[RPBE//r2SCAN+rVV10] OH-terminated SiO2(101) (α-cristobalite, single silanols, 4.9 OH nm⁻²), etch step (*NH)Si(CH3)3 + HF(g) + H2O(g) → *NH2 + H2O(g) + SiF(CH3)3(g) (HF breaking the last Si-N back bond, with H2O as the proton's relay), simulation box with 1.63 nm² in-plane area (remark: not checked against measurements; a proton is already shared or passed in the adsorbed state): pre-reaction coadsorption energy of the two molecules (negative values indicate binding) = -0.75 eV
[HSE06-D3(BJ)//r2SCAN+rVV10 with a ωB97M-V cluster correction] NH2/NH-terminated β-Si3N4(0001) (6.0 NH2/nm², 6.0 NH/nm²), etch step (*N)2(*NH)SiF + HF(g) + H2O(g) → (*N)2SiF2···*NH2 + H2O(g) (HF adding across the Si-N back bond (to *NH), with H2O as the proton's relay; biaxially strained by +4%), simulation box with 1.62 nm² in-plane area (remark: not checked against measurements): pre-reaction coadsorption energy of the two molecules (negative values indicate binding) = -1.30 eV
[HSE06-D3(BJ)//r2SCAN+rVV10] H-terminated Ge(111) (one H per surface Ge atom), etch step (*Ge)GeHCl2 + HF(g) + H2O(g) → *GeH + GeHCl2F(g) + H2O(g) (HF breaking the last Ge-Ge back bond, with H2O as the proton's relay), simulation box with 1.25 nm² in-plane area (remark: not checked against measurements): pre-reaction coadsorption energy of the two molecules (negative values indicate binding) = -0.80 eV, reaction energy from separated reactants to separated products = 0.52 eV, reaction energy ΔEr (free reactants to adsorbed products, desorption excluded) = -0.06 eV, energy change on desorption of both gaseous product molecules = 0.59 eV